With ωB97M(2)//PBE0-D3(BJ), we obtain for the gas-phase reaction AlH2(NHtBu) → AlH + tBuNH2 (remark: not checked against measurements) an activation enthalpy at 298 K (one step) of 287.5 kJ/mol.
Calculations on the reaction Ru(CH3)* → Ru* + CH3* on Ru(0001) with rev-vdW-DF2 yield a Ru-C distance in the transition state (breaking bond) of 2.67 Å, a magnitude of the transition state's imaginary frequency (rigid slab) of 147 cm-1, a net Bader charge on the adsorbate in the transition state of -0.25 e and a zero-point correction to the forward barrier of -0.03 eV.
With RPBE, we obtain for a Si dangling bond (backed by three O) near the interface of SiO2 on Si0.75Ge0.25(001) strained to Si (3.6 Å into the amorphous SiO2 from interface 2, total charge 0, reaction: Si-H + H2O → Si-OH + H2) (remark: one path at one site in one model; the products have a lower arrangement; not checked against measurements) an energy of the final state relative to the neutral passivated site alone and H2O in the gas of -0.12 eV.
With ωB97M-V//r2SCAN+rVV10, we obtain for SiH3(NEt2) adsorbed on hydroxylated monoclinic ZrO2(-111), with 4.5 bridging OH per nm² (non-dissociative adsorption, θ = 0.75 nm⁻²) (remark: not checked against measurements; a bond of the surface opens) an adsorption energy (negative if bound) of -1.99 eV.
With CCSD(T)//ωB97X-D3(BJ), we obtain for the gas-phase dissociative electron attachment e⁻ + ZrCpH2 → ZrH2⁻ + Cp (remark: not checked against measurements) a thermochemical threshold energy at 0 K of 4.00 eV.
Calculations on gaseous (CH3)2NCHCH2N(CH3)2 with ωB97M-V//ωB97X-D3(BJ) (remark: not checked against measurements) yield an adiabatic ionization energy of 5.12 eV.
With rev-vdW-DF2, we obtain for the decomposition of surface-bound CCHCHCHC to surface-bound CCHCHCC and hydrogen adatom on Mo(110) a C-H distance in the transition state (breaking bond) of 1.45 Å, a magnitude of the transition state's imaginary frequency (rigid slab) of 775 cm-1, a net Bader charge on the adsorbate in the transition state of -2.10 e and a zero-point correction to the forward barrier of -0.14 eV.
With ωB97M-V/SMD//B3LYP-D4, we obtain for the second transition state in the aqueous cleavage of the Si-N bond of SiF3-NH2 (a cluster model of silicon nitride) by acid hydrolysis with H3O⁺ (3 further explicit waters, etchant at 1 mol/L, associative path; at this point: H transfer) a Si-N Wiberg bond order (bond to the leaving group) of 0.67, an intrinsic atomic orbital charge on the central Si of 2.04 e and an intrinsic atomic orbital charge on the leaving N of -0.93 e.
Calculations on MoCl5 adsorbed on a full inhibitor layer of 1-hexyne (bound by BuCCH → C6H9* + ½ H2; 5.4 per nm²), less one molecule per cell, on W (110), bare (supercell area of 1.48 nm²) with rev-vdW-DF2//r2SCAN+rVV10 (remark: not checked against measurements; the adsorbed precursor is ionized, so this holds only at about one per cell) yield a molecular adsorption energy (negative if bound) of -1.00 eV.
Calculations on [Ni(C6H5O2)(H2O)4]⁺ in aqueous solution (octahedral, triplet, ligand bound by 1 phenolic O and 1 phenolic OH, protonated at coordinated phenolic O; ligand, in any protonation state: catecholate) with B3LYP-D4/C-PCM with no outer waters yield a bond length from Ni to the ligand's phenolic O of 1.993 Å, a bond length from Ni to the ligand's phenolic OH of 2.100 Å, a shortest bond length from Ni to water of 2.090 Å and a longest bond length from Ni to water of 2.115 Å.
With optB88-vdW//rev-vdW-DF2, we obtain for the reaction CCHCHCC(C)O* → CCHCHC* + CCO* on Ir(111) (remark: not checked against measurements) a reaction energy (each species adsorbed separately) of -0.40 eV.
With ωB97M-V//ωB97X-D3(BJ), we obtain for gaseous Te(CF3) (name: (trifluoromethyl)tellurium) (remark: not checked against measurements) a vertical ionization energy of 9.42 eV, an adiabatic ionization energy of 9.27 eV, a vertical electron affinity of 2.48 eV, an adiabatic electron affinity of 2.60 eV and an anion vertical detachment energy of 2.70 eV.
Calculations on the conversion of adsorbed Al(CH3)2Cl2 and adsorbed RhCl2 into adsorbed Al(CH3)Cl2 and adsorbed Rh(CH3)Cl2 on Al/Rh-terminated RhAl(110) with RPBE//rev-vdW-DF2 (remark: this method puts whole depositions too far uphill) yield a reaction energy (each species adsorbed separately) of -0.09 eV.
Calculations on the gas-phase dissociative electron attachment e⁻ + HfCl3(OCH2CF3) → HfCl3 + OCH2CF3⁻ with r2SCAN-D4//ωB97X-D3(BJ) (remark: not checked against measurements) yield a thermochemical threshold energy at 0 K of 2.84 eV.
Calculations on a suspended 4-cation-layer-thick TiO2 membrane cut parallel to the (101) plane of anatase (I41/amd) (2×1 cell of area 39 Å², 2 O added to each side in a peroxo configuration) with r2SCAN+rVV10 (remark: not checked against measurements) yield a mean cation Bader charge in cation layer 1 (counted from the surface, mean of both faces) of 2.28 e and a mean cation Bader charge in cation layer 2 (counted from the surface, mean of both faces) of 2.36 e.
Calculations on the gas-phase reaction Cu(hfac)2 → Cu(hfac) + hfac (hfac: hexafluoroacetylacetonato) with a collision-limit estimate on r2SCAN-D4//PBE0-D3(BJ) (remark: not checked against measurements) yield a log10 of an upper bound on the high-pressure rate constant in s⁻¹ (200 °C) of -17.0, a log10 of an upper bound on the high-pressure rate constant in s⁻¹ (300 °C) of -10.3 and a log10 of an upper bound on the high-pressure rate constant in s⁻¹ (400 °C) of -5.5.